Simulation summary

clean (-111) face of HfO2 in the monoclinic phase, C atom (bonded to 3 H and N, and to Hf of the surface) of intact adsorbed HfCp(NMe2)3, θ = 0.76 nm⁻²
functional: r2SCAN on r2SCAN+rVV10 geometries
Bader charge of C (ground state): 0.29 e
Bader charge of C (with the core hole, counting its charge): -0.79 e
adsorbate's gain of Bader electrons with the core hole (which overstates the charge transfer): 0.17

4H-SiC, point defect W_i, 4H polytype, charge +2, atom: C with 3 Si at 1.85 to 1.93 Å and 1 W at 2.09 Å, 2.1 Å from the defect
functional: r2SCAN
Bader charge of C (ground state): -2.32 e
change in the Bader charge of C (from the perfect crystal): 0.41 e

dried amorphous SiO2, with strained, exposed Si and 1.4 free OH per nm², C atom (bonded to H and 2 C; one of 5 alike) of intact adsorbed benzaldehyde, coverage 0.69 per nm²
functional: r2SCAN on r2SCAN+rVV10 geometries
remark: one small patch, and a learned potential made the glass; the surface is metastable, as it has a lower form; at best metastable, as a reacted form is lower
Bader charge of C (ground state): -0.01 e
range of the initial-state C 1s shifts over the like atoms (highest less lowest): 0.31 eV

Ru(0001) surface with a 1/4 ML p(2×2) oxygen adlayer in hcp hollow sites, C atom (bonded to 3 H and C) of intact adsorbed EtSH, θ = 0.99 nm⁻²
functional: r2SCAN on r2SCAN+rVV10 geometries
Bader charge of C (ground state): -0.02 e
Bader charge of C (with the core hole, counting its charge): -1.11 e
adsorbate's gain of Bader electrons with the core hole (which overstates the charge transfer): 0.37